crystal & case & method & remark & result \\
\hline
bare Au(111) & ordered monolayer of the alcohol C8H18O (R-OH → RO* + ½ H2, R = octyl), 5.49 molecules per nm², 2 per cell & BEEF-vdW on rev-vdW-DF2 geometries & this kind of calculation missed its lab check; such changes were mostly too negative; without the herringbone reconstruction & work function shift ΔΦ on coating -0.50 eV \\
unfunctionalized AlN(10-10) & ordered monolayer of the carboxylic acid C7H5F9O2 (R-COOH → RCOO* + H*, R = 1H,1H,2H,2H-perfluorohexyl, H* on a surface anion), 2.16 molecules per square nanometre, with 1 in the computational cell & optB88-vdW on rev-vdW-DF2 geometries & this kind of calculation missed its lab check; such changes were mostly too negative & ΔΦ (vacuum level shift, no band bending) -0.22 eV \\
unfunctionalized RuAl(110) & ordered monolayer of the carboxylic acid C12H25NO2 (R-COOH → RCOO* + ½ H2, R = 11-aminoundecyl), 5.32 molecules per square nanometre, with 2 in the computational cell & rev-vdW-DF2 & this kind of calculation missed its lab check; r2SCAN+rVV10's magnetism here may be an artefact; such changes were mostly too negative & work function shift ΔΦ on coating -1.93 eV \\
unpassivated (010) face of β-Ga₂O₃ & ordered monolayer of the sulfonic acid C6H6O3S (R-SO3H → RSO3* + H*, R = phenyl, H* on a surface anion), 1.46 molecules per square nanometre, with 1 in the computational cell & optB88-vdW on rev-vdW-DF2 geometries & this kind of calculation missed its lab check; such changes were mostly too negative & ΔΦ (vacuum level shift, no band bending) -0.76 eV \\
bare Al(111) & ordered monolayer of the amine C8H19N (R-NH2 → RNH2*, R = octyl), 4.15 molecules per nm², 2 per cell & optB88-vdW on rev-vdW-DF2 geometries & this kind of calculation missed its lab check; such changes were mostly too negative; noisy by about 0.05 eV; a thicker slab binds a little more weakly; its size may be too small, as electrons may leak into the layer & work function shift ΔΦ on coating -2.48 eV \\
(-111) face of bare monoclinic ZrO₂ & ordered monolayer of the carboxylic acid C12H22O2 (R-COOH → RCOO* + H*, R = undec-10-enyl, H* on a surface anion), 2.25 molecules per square nanometre, with 1 in the computational cell & rev-vdW-DF2 & this kind of calculation missed its lab check; such changes were mostly too negative & ΔΦ (vacuum level shift, no band bending) -1.13 eV \\
unfunctionalized TiN(100) & ordered monolayer of the carboxylic acid C7HF5O2 (R-COOH → RCOO* + ½ H2, R = pentafluorophenyl), 3.74 molecules per square nanometre, with 2 in the computational cell & optB88-vdW on rev-vdW-DF2 geometries & this kind of calculation missed its lab check; such changes were mostly too negative; noisy by about 0.05 eV & work function shift ΔΦ on coating 1.75 eV \\
clean iridium (111) surface & ordered monolayer of the carboxylic acid C9H18O2 (R-COOH → RCOO* + ½ H2, R = octyl), 4.49 molecules per square nanometre, with 2 in the computational cell & rev-vdW-DF2 & this kind of calculation missed its lab check; such changes were mostly too negative & work function shift ΔΦ on coating -2.18 eV \\